First-principles data

amorphous Si42Ge27Se26Te5 by r2SCAN+rVV10 (remark: a learned potential made the glass; this method failed its lab check; its conductivities tend to be low) => Allen-Feldman thermal conductivity (600 K) 0.254 W/(m K)
amorphous Zr0.51Hf0.49O1.128N0.581 by r2SCAN+rVV10 (remark: a learned potential made the glass) => density 7.810 g/cm³, Young's modulus 161.804 GPa, mean coordination of the cations 6.167, mean bond length 2.143 Å, formation energy -2.980 eV/atom
amorphous As25Ge24Te51 by r2SCAN+rVV10 (remark: a learned potential made the glass; this method failed its lab check; its conductivities tend to be low) => Allen-Feldman thermal conductivity (100 K) 0.128 W/(m K), Allen-Feldman thermal conductivity (150 K) 0.133 W/(m K), Allen-Feldman thermal conductivity (200 K) 0.135 W/(m K), Allen-Feldman thermal conductivity (250 K) 0.137 W/(m K), Allen-Feldman thermal conductivity (400 K) 0.138 W/(m K), Allen-Feldman thermal conductivity (500 K) 0.138 W/(m K)
amorphous 20.4Ta2O5–40.8TiO2–11.2Bi2O3–27.6TeO2 (mol%) by r2SCAN+rVV10 (remark: a learned potential made the glass) => harmonic heat capacity (100 K) 0.155 J/(g K), harmonic heat capacity (150 K) 0.225 J/(g K), harmonic heat capacity (200 K) 0.278 J/(g K), harmonic heat capacity (250 K) 0.318 J/(g K), harmonic heat capacity (300 K) 0.348 J/(g K), harmonic heat capacity (400 K) 0.387 J/(g K)
amorphous Sb25Te38Se37 by r2SCAN+rVV10 (remark: a learned potential made the glass) => density 5.45 g/cm³
Ti49B31Ta20 glass by r²SCAN (remark: a learned potential made the glass; this method failed its lab check) => total thermal conductivity at 300 K 4.23 W/(m K), electronic thermal conductivity at 300 K 3.69 W/(m K), vibrational thermal conductivity at 300 K 0.54 W/(m K)
amorphous Sb31Ge22Se47 by r2SCAN+rVV10 (remark: a learned potential made the glass) => harmonic heat capacity (100 K) 0.202 J/(g K), harmonic heat capacity (150 K) 0.236 J/(g K), harmonic heat capacity (200 K) 0.251 J/(g K), harmonic heat capacity (250 K) 0.259 J/(g K), harmonic heat capacity (300 K) 0.263 J/(g K), harmonic heat capacity (400 K) 0.268 J/(g K)
amorphous Ge45Te50Se5 by r2SCAN+rVV10 (remark: a learned potential made the glass; its conductivities tend to be high) => Cahill-Pohl minimum thermal conductivity at 300 K 0.31 W/(m K), Cahill-Pohl minimum thermal conductivity at high temperature 0.31 W/(m K), longitudinal speed of sound 2.60 km/s, transverse speed of sound 1.43 km/s
amorphous Nb28.57O71.43, holes trapped by the film itself, averaged over sites by HSE06 (remark: this method missed its lab check; a learned potential made the glass) => vertical level above valence band (charge +1 to 0) 2.86 eV, vertical level below conduction band (charge +1 to 0) 1.45 eV
amorphous Ge26Si5Se69 by r2SCAN+rVV10 (remark: a learned potential made the glass) => harmonic heat capacity (100 K) 0.216 J/(g K), harmonic heat capacity (150 K) 0.263 J/(g K), harmonic heat capacity (200 K) 0.288 J/(g K), harmonic heat capacity (250 K) 0.303 J/(g K), harmonic heat capacity (300 K) 0.311 J/(g K), harmonic heat capacity (400 K) 0.320 J/(g K)
amorphous As19Ge10Se50Te21 by r2SCAN with HSE06's shift (remark: a learned potential made the glass) => refractive index at 1550 nm 3.038
amorphous Si66B34 (mass density 2.258 g cm⁻³) by r2SCAN+rVV10 (remark: a learned potential made the glass; this method failed its lab check; its conductivities tend to be low) => Allen-Feldman thermal conductivity (100 K) 0.405 W/(m K), Allen-Feldman thermal conductivity (150 K) 0.546 W/(m K), Allen-Feldman thermal conductivity (200 K) 0.628 W/(m K), Allen-Feldman thermal conductivity (250 K) 0.678 W/(m K), Allen-Feldman thermal conductivity (400 K) 0.743 W/(m K), Allen-Feldman thermal conductivity (500 K) 0.761 W/(m K)
amorphous 90La2O3–10Al2O3 (mol%) by r2SCAN+rVV10 (remark: a learned potential made the glass) => mean Born charge (Al) 2.62 e, mean Born charge (La) 4.03 e, mean Born charge (O) -2.59 e
amorphous 40.5GeO2–40.5TiO2–19Ta2O5 (mol%) by r2SCAN with HSE06's shift (remark: a learned potential made the glass) => theoretical Tauc gap 4.465 eV, refractive index at 633 nm 2.000
amorphous As16Ge14Se70 by r2SCAN+rVV10 (remark: a learned potential made the glass; this method failed its lab check; its conductivities tend to be low) => Allen-Feldman thermal conductivity (600 K) 0.144 W/(m K)
amorphous Hf0.88Al0.12O0.95N0.66 by r2SCAN+rVV10 (remark: a learned potential made the glass) => density 9.40 g/cm³